{"compound": "ordered Hg0.4Zn0.6S0.8Se0.2", "space_group": "No. 8", "method": "HISS", "calculated smallest direct gap [eV]": 2.091}
{"compound": "Sr2PtPd3Si4", "space_group": "No. 21", "system": "In atom occupying a Pd lattice site (4-fold site), 1 in 9", "method": "r2SCAN", "density of states within about 0.4 eV of the Fermi level [states/eV per atom]": 0.421}
{"compound": "(11-20)-oriented InB2P2As surface", "space_group": "No. 156", "system": "5.2 Å film", "method": "PBEsol", "surface energy [J/m2]": 0.66}
{"compound": "Sr2Ga2TaNbO10", "space_group": "P-1", "method": "HSE06", "volume [Å³/atom]": 13.7}
{"compound": "Pd3Au13", "space_group": "No. 38", "system": "neutral vacant Au site (site 1 of 7), 32-atom cell", "method": "r2SCAN", "density of states within about 0.4 eV of the Fermi level [states/eV per atom]": 0.300}
{"compound": "Ta2NbWCo8", "space_group": "No. 156", "system": "neutral vacant Co site (site 1 of 4), 36-atom cell, from the pure elements", "method": "r2SCAN", "formation energy [eV]": 2.20}
{"compound": "Co2PdNi", "space_group": "P-6m2", "method": "LDA", "density of states within about 0.2 eV of the Fermi level [states/eV per atom]": 1.074, "mean Fermi velocity [10⁵ m/s]": 3.014, "spin polarisation near the Fermi level [%]": -66.77, "largest spin moment on one atom [μB]": 1.691}
{"compound": "ordered MgSi0.25Ge0.75P0.5As1.5", "space_group": "No. 1", "method": "r2SCAN", "volume [Å³/atom]": 23.6}
{"compound": "(1 0 0)-oriented Ca2MgSe3 surface", "space_group": "No. 71", "system": "6.1 Å film", "method": "HSE06", "mean distance to the nearest neighbour [Å]": 2.789, "distance between the film's outermost nuclei [Å]": 4.228, "shortest distance between two atoms [Å]": 2.586}
{"compound": "YScN2", "space_group": "No. 160", "system": "neutral interstitial N, 48-atom cell, from the pure elements", "method": "r2SCAN+D3(BJ)", "formation energy [eV]": 2.66}
{"compound": "(0 0 1)-oriented LaNiGe2 surface", "space_group": "No. 62", "system": "15.7 Å film", "method": "LDA", "remark": "doubtful: it includes the strain energy of another functional's geometry", "surface energy [J/m2]": 1.41}
{"compound": "Ta2MoZn", "space_group": "No. 123", "system": "Ga atom occupying a Zn lattice site, 1 in 8", "method": "SG4", "density of states within about 0.4 eV of the Fermi level [states/eV per atom]": 0.482}